Relaxed structures from a DFT study of the gas-phase abstraction Ir(MeCp)(chd) + O → Ir(cyclo[CH2CHCHCHCHCH])(MeCp) + OH; chd: 1,3-cyclohexadiene

They can include metastable forms and fragments. Learned potentials proposed many of the starting structures.

The products' complex (12 C, 15 H, 1 Ir and 1 O atoms, triplet), relaxed in ωB97X-D3(BJ):
29
pbc="F F F"
Ir 1.114 -0.607 0.01
C 0.471 2.723 0.027
H 1.131 2.934 0.882
H -0.547 2.559 0.405
H 0.455 3.612 -0.624
C 0.95 1.529 -0.742
C 0.134 0.636 -1.515
H -0.948 0.707 -1.615
C 0.992 -0.302 -2.187
H 0.679 -1.086 -2.874
C 2.332 -0.024 -1.774
H 3.223 -0.578 -2.069
C 2.305 1.116 -0.906
H 3.169 1.569 -0.419
C -2.315 0.409 1.02
H -2.993 1.26 1.145
C -1.176 0.324 1.83
H -0.977 1.084 2.591
C -0.224 -0.772 1.659
H 0.374 -1.027 2.541
C -0.482 -1.791 0.673
H 1.963 -2.278 1.654
H -0.095 -2.796 0.878
C -1.787 -1.792 -0.107
H -2.391 -2.661 0.224
H -1.597 -1.978 -1.18
C -2.612 -0.55 0.071
H -3.517 -0.45 -0.538
O 2.37 -1.771 0.939

The reactants' complex (12 C, 15 H, 1 Ir and 1 O atoms, triplet), relaxed in ωB97X-D3(BJ):
29
pbc="F F F"
Ir 0.351 -0.448 -0.789
C 0.534 2.918 -1.326
H 0.624 3.151 -0.255
H -0.531 2.959 -1.6
H 1.061 3.709 -1.884
C 1.122 1.574 -1.639
C 0.761 0.726 -2.728
H -0.011 0.932 -3.469
C 1.583 -0.451 -2.659
H 1.543 -1.294 -3.349
C 2.496 -0.307 -1.567
H 3.275 -1.008 -1.275
C 2.178 0.93 -0.923
H 2.67 1.332 -0.037
C -0.901 0.328 0.731
H -0.805 1.421 0.713
C -2.294 -0.178 0.827
H -3.047 0.236 0.151
C -2.617 -1.094 1.747
H -3.655 -1.432 1.84
C -1.584 -1.674 2.686
H -1.539 -1.052 3.601
H -1.894 -2.678 3.018
C -0.202 -1.755 2.023
H -0.212 -2.576 1.293
H 0.57 -1.997 2.771
C 0.153 -0.442 1.324
H 0.996 0.109 1.756
O -0.624 -1.937 -0.981
